Fe12GaGe3 (Imm2) by GGA-PBEsol → formation energy -0.13 eV/atom
Ba6PN2 (C2/m) by r2SCAN+D3(BJ) (remark: doubtful: it includes the strain energy of another functional's geometry) → formation energy -0.71 eV/atom